When Cu2BiSbS4 in P21/m (+1.2% uniaxial strain along [010]) is calculated with DFT-PBE (remark: doubtful), the electron effective mass is 0.48 electron masses.
When SnO2 in No. 82 is calculated with DFT-PBE, the electron effective mass is 0.53 electron masses. In the lab, SnO2 (P42/mnm) shows an electron mass of 0.3 m_e (density-of-states).
We ran DFT-PBEsol on BaSnTi2O6 in No. 25 (remark: doubtful) and found that its electron effective mass is 0.80 electron masses.
When Cs2LiBiCl6 in P4/mmm is calculated with PBE+D3(BJ), the electron effective mass is 0.21 electron masses.